First-principles data

DFT-PBE gives the (010) facet of orthorhombic AuAg in Pmmn, No. 59 (10.1 Å thick film) an average DOS within approximately ±0.2 eV of the Fermi level of 0.272 states/eV per atom. DFT-PBE predicts that the (112̄0) facet of rhombohedral CuZnSe₂ in R3m, No. 160 (5.9 Å thick film) has an average DOS within approximately ±0.2 eV of the Fermi level of 0.944 states/eV per atom. DFT-PBEsol predicts that the (010) facet of monoclinic PtNiGeSi in P2₁/m, No. 11 (7.2 Å thick film) has an average DOS within approximately ±0.2 eV of the Fermi level of 0.555 states/eV per atom. DFT-PBE predicts that the (110) surface of B2 CoFe in Pm-3m (9.9 Å film) has an average DOS within approximately ±0.2 eV of the Fermi level of 0.614 states/eV per atom, a spin polarization around the Fermi energy of -46.86 % and a largest atomic spin magnetic moment of 2.880 μB.